{"compound": "SiH2Cl2 adsorbed on hydroxylated α-Al2O3(0001), with 15.3 bridging OH per nm²", "system": "coverage 0.73 per nm², intact", "method": "r2SCAN+rVV10", "remark": "a bond of the surface opens", "net Bader charge on the adsorbate [e]": 0.03, "vacuum level shift on adsorption [eV]": 1.23}